cubic IrCa₆Sr₂ [Fm-3m, no. 225], Zr at the Ca position (ZrCa), 1/24 substitution; HSE06; DOS near E_F (about ±0.4 eV) 0.773 states/eV per atom
tetragonal ScYSe₂ [P4/mmm, no. 123], neutral Se on the Sc site (SeSc), 32-site supercell; LDA; DOS near E_F (about ±0.4 eV) 0.539 states/eV per atom
orthorhombic Cu₄TeSe₅ [Pmmn, no. 59], neutral Se vacancy (VSe) (next to 4 Cu), 40-site supercell; GGA-PBEsol; DOS near E_F (about ±0.4 eV) 0.500 states/eV per atom
alpha-Ta₅Si₃; BEEF-vdW; DOS near E_F (about ±0.4 eV) 0.379 states/eV per atom
trigonal V₈Nb₃Zr [P3m1, no. 156], neutral Nb vacancy (Vac_{Nb}) (next to 3 Nb, 12 V and 1 Zr), 36-site supercell; r²SCAN+D3(BJ); DOS near E_F (about ±0.4 eV) 1.184 states/eV per atom
orthorhombic La₄AsPTe₂ [Pmm2, no. 25]; HSE03; DOS near E_F (about ±0.4 eV) 0.329 states/eV per atom; G_VRH 36.04 GPa; Hill-averaged Young's modulus 91.01 GPa; highest Γ-point phonon frequency of the simulation cell 252.9 cm^-1; ΔH_mix relative to La₂AsTe (Pmmn) and La₂PTe (Pmmn) 1.809 meV per atom; Poisson's ratio (Voigt–Reuss–Hill average) 0.263
monoclinic In₅Zn₂Zr₄ [P2/m, no. 10]; GGA-PBEsol; DOS near E_F (about ±0.4 eV) 0.470 states/eV per atom; G_VRH 58.45 GPa; Hill-averaged Young's modulus 147.0 GPa; Poisson's ratio (Voigt–Reuss–Hill average) 0.258
monoclinic In₄S₃Se₂Te [Cm, no. 8], As at the Se position (AsSe) (site 1 of 2), 1/6 substitution; MS1; DOS near E_F (about ±0.4 eV) 0.253 states/eV per atom
tetragonal ZnIr₃W₂ [P4/mmm, no. 123], Cd at the Zn position (CdZn), 1/4 substitution; vdW-DF-cx; DOS near E_F (about ±0.4 eV) 0.497 states/eV per atom
permingeatite (Cu₃SbSe₄), Bi at the Cu position (BiCu) (site 2 of 2), 1/24 substitution; SG4; DOS near E_F (about ±0.4 eV) 0.398 states/eV per atom
tetragonal La₂CaSi₂ [P4/mbm, no. 127], Zn at the Si position (ZnSi), 1/12 substitution; GGA-PBEsol; DOS near E_F (about ±0.4 eV) 0.669 states/eV per atom
Ta5Mo3 [Pmm2], Nb substituting for Mo (next to 2 Mo and 6 Ta), 1 in 12; r²SCAN+SOC; DOS near E_F (about ±0.4 eV) 0.920 states/eV per atom
trigonal Zr₂N₂Te [P-3m1, no. 164]; LDA; DOS near E_F (about ±0.4 eV) 0.133 states/eV per atom
orthorhombic Rh₂HgPdO₆ [Cmmm, no. 65], Cl at the O position (ClO) (2-fold site), 1/18 substitution; HSE06; DOS near E_F (about ±0.4 eV) 0.277 states/eV per atom
hexagonal Al₂Ni₃Ca [P6/mmm, no. 191], neutral Ca vacancy (VCa), 36-site supercell; HSE06; DOS near E_F (about ±0.4 eV) 0.295 states/eV per atom
tetragonal Au₂Sr₄N [I4/mmm, no. 139], neutral Sr vacancy (VSr) (10-fold site), 35-site supercell; rev-vdW-DF2; DOS near E_F (about ±0.4 eV) 0.500 states/eV per atom
Y6As3TeS2 [C2/m]; GGA-PBEsol (remark: doubtful: it relaxed to a cell whose proportions differ from the given one's by over 8%); DOS near E_F (about ±0.4 eV) 0.327 states/eV per atom
rhombohedral IrCo₃La₂ [R-3m, no. 166]; GGA-PBEsol; DOS near E_F (about ±0.4 eV) 1.398 states/eV per atom; G_VRH 39.00 GPa; Hill-averaged Young's modulus 107.5 GPa; highest Γ-point phonon frequency of the simulation cell 222.5 cm^-1; ΔH_mix relative to LaIr₂ (Fd-3m) and LaCo₂ (Fd-3m) -20.84 meV per atom; Poisson's ratio (Voigt–Reuss–Hill average) 0.379
cubic SnPdMgLi [F-43m, no. 216], In at the Mg position (InMg), doped with 25% indium; rev-vdW-DF2; DOS near E_F (about ±0.4 eV) 0.240 states/eV per atom
orthorhombic Ga₈CuMg₂ [Cmmm, no. 65], In at the Ga position (InGa) (site 1 of 3), 1/24 substitution; N12; DOS near E_F (about ±0.4 eV) 0.371 states/eV per atom
trigonal Ti₃S₅Te [P3m1, no. 156], Sb at the Te position (SbTe), 1/4 substitution; rVV10; DOS near E_F (about ±0.4 eV) 0.440 states/eV per atom
tetragonal AuZr [P4/nmm, no. 129], In at the Au position (InAu), 1/16 substitution; r²SCAN; DOS near E_F (about ±0.4 eV) 0.492 states/eV per atom
Pd4Ni4Ge5Si3 [Pm]; r²SCAN; DOS near E_F (about ±0.4 eV) 0.297 states/eV per atom
monoclinic In₂AgAu₆Sb [Cm, no. 8], Sn at the In position (SnIn) (10-fold site), 1/6 substitution; GGA-PBEsol; DOS near E_F (about ±0.4 eV) 0.299 states/eV per atom
hexagonal Ni₂SrGe [P6₃/mmc, no. 194], neutral native Sr interstitial (Srᵢ), 32-site supercell; GGA-PBEsol; DOS near E_F (about ±0.4 eV) 0.647 states/eV per atom
tetragonal AlInSc₂C [P4/mmm, no. 123], Sn at the In position (SnIn), 1/6 substitution; GGA-PBEsol; DOS near E_F (about ±0.4 eV) 0.324 states/eV per atom
rhombohedral InHf₂N [R-3m, no. 166], C at the N position (CN), 1/7 substitution; r²SCAN; DOS near E_F (about ±0.4 eV) 0.354 states/eV per atom
tetragonal Ir₇CdV₈ [I4mm, no. 107], intermediate pair configuration; GGA-PBEsol; DOS near E_F (about ±0.4 eV) 0.958 states/eV per atom
hexagonal Co₉Ir₂Ru [P-6m2, no. 187]; r²SCAN; DOS near E_F (about ±0.4 eV) 0.930 states/eV per atom; spin polarization near the Fermi level -36.27 %; maximum spin magnetic moment on a single atom 1.921 μ_B
TiCu2Al [Fm-3m], Ag substituting for Al, 1 in 8; r²SCAN; DOS near E_F (about ±0.4 eV) 0.369 states/eV per atom
tetragonal Nb₆ON₅ [I4/mmm, no. 139]; HSE06; DOS near E_F (about ±0.4 eV) 0.441 states/eV per atom
orthorhombic Mo₁₅W [Cmmm, no. 65], neutral interstitial H atom (Hᵢ), 32-site supercell; GGA-PBEsol; DOS near E_F (about ±0.4 eV) 0.659 states/eV per atom